Computed values

BaLaNaS3 (space group No. 63)
functional: DFT (r2SCAN)
V/N: 27.4 Å3/atom

RuGaF6 (space group No. 148)
functional: r²SCAN-L
net spin moment: 0.12 μB/atom

RhNi7 (space group No. 225)
functional: hybrid DFT (HSE06)
net spin moment: 0.94 μB/atom

NaFeH3 (space group No. 194), 90° magnetic spiral
functional: DFT (r2SCAN)
remark: doubtful
energy relative to the FM-initialized state: 188.1 meV per Fe atom

Cu5S4Te (space group No. 82)
functional: DFT (r2SCAN)
electronic density of states near the Fermi level (within about 0.2 eV): 0.771 states/eV per atom

IrNi3Cu3 (space group No. 107)
functional: N12
electronic density of states near the Fermi level (within about 0.2 eV): 1.127 states/eV per atom
spin polarisation near the Fermi level: -45.23 %
largest local spin magnetic moment μ_spin: 0.491 μ_B

Be2Cd2Se3Te (space group No. 5)
functional: PET-MAD-S 1.6+D3(BJ) (machine-learned potential)
modulus of rigidity (Hill average): 28.10 GPa
Hill Young's modulus E_H: 72.77 GPa
Voigt-Reuss-Hill Poisson ratio ν_VRH: 0.295
longitudinal acoustic velocity (polycrystalline average): 4.208 km s⁻¹
aggregate shear-wave velocity V_S: 2.270 km s⁻¹
Θ_D (elastic): 264.8 K

Sn5STe4 (space group Imm2), at 2 GPa
functional: SG4
V/N: 28.3 Å3/atom

C2Cl4N3P (space group No. 63), -1% uniaxial strain parallel to [001]
functional: DD-r²SCANH
calculated band-gap energy: 6.90 eV

SrZrTeO6 (space group No. 149)
functional: MACE-MPA-0 (machine-learned potential)
V/N: 15.6 Å3/atom

Co6AlGaSi4 (space group No. 191)
functional: PET-OMat-S (machine-learned potential)
modulus of rigidity (Hill average): 106.0 GPa
Hill Young's modulus E_H: 261.8 GPa
elastic stiffness constant C11: 300.4 GPa
elastic stiffness constant C12: 86.85 GPa
elastic stiffness constant C13: 85.81 GPa
elastic stiffness constant C33: 366.5 GPa

IrNTe (space group No. 14)
functional: vdW-DF2
remark: doubtful: it includes the strain energy of another functional's geometry
heat of formation: 0.55 eV atom⁻¹

PtIn4 (space group No. 229)
functional: hybrid DFT (HSE06)
calculated band-gap energy: 0.00 eV

Ca2MgAu2 (space group No. 71)
functional: hybrid DFT (HSE06)
Θ_D (elastic): 175.1 K

Mg2SnSe4 (space group No. 227)
functional: DFT (r2SCAN)
ρ: 4.636 g cm⁻³
average nearest-neighbor distance: 2.606 Å
a-axis lattice constant: 11.15 Å
avg. NN distance at the Se site (4 neighbors): 2.667 Å

cubic pyrochlore Ca2Ta2O7, +1% uniaxial strain parallel to [110]
functional: LAK
hole eff. mass (directional harmonic avg.): 1.821 m0
strain-induced change in total energy: 0.964 meV atom⁻¹
uniaxial stress (+ tensile, − compressive): 2.624 GPa

SrAsH (space group R3m)
functional: PBEsol+D3
hole eff. mass (directional harmonic avg.): 0.231 m0

Rb2O8IBr (space group No. 119), external pressure of 5 GPa
functional: DFT-PBEsol
V/N: 16.5 Å3/atom

Li2TeCl6 (space group No. 163)
functional: PET-OMat-S+D3(BJ) (machine-learned potential)
V/N: 23.0 Å3/atom

KYNiCl6 (space group No. 149)
functional: r²SCANh
net spin moment: 0.22 μB/atom

Sr2Cu2BiSb (space group No. 115)
functional: DFT-PBEsol
lowest Γ-point phonon frequency excluding acoustic modes (imaginary reported as negative): 27.17 cm⁻¹

Ni5Cu2 (space group Immm)
functional: hybrid DFT (HSE06)
electronic density of states near the Fermi level (within about 0.2 eV): 0.239 states/eV per atom
spin polarisation near the Fermi level: -17.56 %
largest local spin magnetic moment μ_spin: 0.964 μ_B

Y2Ir2Co (space group Immm), at 15 GPa
functional: PET-OMat-S (machine-learned potential)
V/N: 17.7 Å3/atom

Y6Al2O (space group No. 225)
functional: TM
calculated band-gap energy: 0.00 eV